First-principles data

## RhRuHfMg in F-43m, cubic
AM05 results
heat of formation: -0.57 eV/atom

## Co3WTi4 in P4/mmm, tetragonal
DFT-HSE06 results
heat of formation: -0.05 eV/atom

## Al7Pt in P2/m, monoclinic
DFT-HSE06 results
heat of formation: -0.28 eV/atom

## ordered CaCuSb0.75As0.25 in I4mm, tetragonal
SevenNet-l3i5 (machine-learned potential) results
heat of formation: -0.67 eV/atom

## ScInAlN3 in P3m1
TPSS results
heat of formation: -0.94 eV/atom

## titanium orthosilicate in I-4, tetragonal
DFT-r2SCAN results
heat of formation: -3.13 eV/atom

## silicon carbide in P-4m2, tetragonal
DFT-r2SCAN results
heat of formation: 0.56 eV/atom
experiment: SiC (β, cubic, F-43m): formation enthalpy -65.3 kJ/mol (298 K)

## Y5B in R-3m
DFT (LDA) results
remark: doubtful: it includes the strain energy of another functional's geometry
heat of formation: 0.06 eV/atom